Al1 Ga4 P5 in I-4m2 by PET-MAD-S 1.6 (machine-learned potential) => volume 20.3 Å³ per atom
wurtzite AlP in P63mc by HSE06 => calculated smallest direct gap 3.305 eV [experiment: AlP (F-43m): smallest direct gap = 3.62 eV]
CaC2-type LaC2 by PBEsol => density of states within about 0.2 eV of the Fermi level 0.332 states/eV per atom, mean Fermi velocity 7.453 10⁵ m/s
N1 Ti1 in P63/mmc by PBE => calculated band gap 0.00 eV [experiment: N1 Ti1 (rock-salt (B1), Fm-3m): band gap = 0 eV (a metal, no gap)]
Ba1 O6 Sr1 Ti2 in P4mm by HSE06 => calculated widest gap near the Fermi level 3.300 eV, calculated gap between filled and empty levels 3.300 eV [experiment: Ba0.5Sr0.5TiO3 (alloy, Pm-3m): optical gap = 3.2 eV (film, spin-coated at 8000 rpm on Si(100), annealed 850 C, reflectance Tauc plot)]
Al1 O3 Y1(11-20) in R-3c, 5.3-Å-thick slab by r2SCAN => ionization potential 6.57 eV
Nb1 O5 Ta1 in P2/m, F replacing O (F_O) (next to 2 Nb), site fraction 1/20 by PBE => lattice constant a 3.884 Å, lattice constant b 7.751 Å, lattice constant c 6.894 Å, mean distance from the doped site to its 2 nearest neighbours 2.082 Å, change in volume per atom 0.909 %
diamond cubic Si in Fd-3m, (001) surface, 10.9 Å film, hydrogen-capped by LDA => electron affinity 3.93 eV